Computed values

HISS run on TiIr3 (space group P6_3/mmc) finished: theoretical Eg = 0.00 eV
LDA run on SnI2 (space group C2/m), sheet, 1 layer finished: theoretical Eg = 2.00 eV; vs lab value: bulk SnI2 (C2/m): band gap = 2.4 eV